Compound; Symmetry; Functional; Effective mass of electrons [m0]
KCdP; P63/mmc; GGA-PBEsol; 0.05
FrLiHgTeSe; C222_1, no. 20; vdW-DF-cx; 0.11
Rb2Na2ThO4; C2/m, no. 12; r²SCAN+D4; 0.56
Ge2BiInTe5; Cm, no. 8; optB88-vdW; 0.37